Compound	Space group	System	Functional	Remark	Result
MgNi4Ga3	R-3m	Al substituting for Ga (8-fold site), 1 in 12	HSE06	-	average DOS within approximately ±0.4 eV of the Fermi level 0.300 states/eV per atom
Pd$_4$Au$_5$	I4/mmm, #139	(100) facet, film thickness 12.8 Å	r2SCAN	doubtful	average DOS within approximately ±0.2 eV of the Fermi level 0.669 states/eV per atom
Ta$_2$MoCo$_9$	P$\bar{3}$m1, #164	-	AM05	-	average DOS within approximately ±0.4 eV of the Fermi level 1.002 states/eV per atom
Ta$_3$V$_2$CN$_4$	P$\bar{6}$m2, #187	neutral missing N atom (next to 6 Ta), simulation box of 40 atoms	r2SCAN	-	mean outward NN displacement Δr around the defect 0.017 angstrom; largest displacement of a host atom 0.021 angstrom
VNi$_2$Si$_3$	P$\bar{4}$m2, #115	neutral missing Si atom (site 3 of 3), simulation box of 24 atoms	r2SCAN	-	average DOS within approximately ±0.4 eV of the Fermi level 0.483 states/eV per atom; DOS spin polarization near E$_F$ 32.72 %; net spin magnetisation per cell 3.763 μB; largest on-site spin moment 1.243 μB
VPd$_6$Cu$_5$	Cmmm, #65	-	PET-OMat-S (machine-learned potential)	without LO-TO splitting	highest phonon wavenumber at q = 0 (without LO–TO splitting) 227 1/cm
ordered Hf$_{0.5}$Ti$_{1.5}$P	I4mm, #107	neutral missing P atom (next to 1 Hf and 8 Ti), 30-atom supercell, referenced to the pure elements	vdW-DF3-opt2	doubtful: it includes the strain energy of another functional's geometry	E$_f$ 4.85 eV
ScSb$_3$Se$_6$	P1, #1	neutral Se antisite on the Sb site (site 2 of 3), 30-atom supercell, referenced to the pure elements	PET-OMat-S+D3(BJ) (machine-learned potential)	-	E$_f$ 1.61 eV
Cu$_2$ZnSnS$_4$ (copper zinc tin sulfide)	Pmn2$_1$, #31	Nb incorporated on the Sn sublattice, substitution level 1/4	r2SCAN	-	net spin magnetisation per cell 1 μB; largest on-site spin moment 0.662 μB
Ba$_3$Pt$_7$B$_2$	C2/m, #12	Ga incorporated on the B sublattice, substitution level 1/6	HSE06	-	average DOS within approximately ±0.4 eV of the Fermi level 0.224 states/eV per atom
Pd$_2$Te$_3$	R$\bar{3}$, #148	-	HSE06	doubtful: it includes the strain energy of another functional's geometry	formation enthalpy -0.41 eV per atom
MoN$_2$ (molybdenum dinitride)	P$\bar{6}$m2, #187	(11$\bar{2}$0) facet, film thickness 14.4 Å	r2SCAN	-	E$_{surf}$ 3.27 J m-2
ScHf$_3$N$_2$	P$\bar{3}$m1, #164	neutral O interstitial, 36-atom supercell, referenced to the pure elements	r2SCAN+D3(BJ)	doubtful: it includes the strain energy of another functional's geometry	E$_f$ -5.39 eV
Hf$_{10}$PtSb$_5$	C2, #5	neutral missing Sb atom (next to 10 Hf), 32-atom supercell, referenced to the pure elements	PET-OMat-S (machine-learned potential)	-	E$_f$ 3.41 eV
IrCu8	I4/mmm	-	PET-OMAD-S (machine-learned potential)	-	formation enthalpy 0.04 eV per atom
ZnHfN$_2$	R$\bar{3}$m, #166	-	HSE06	-	computed direct band gap 3.230 eV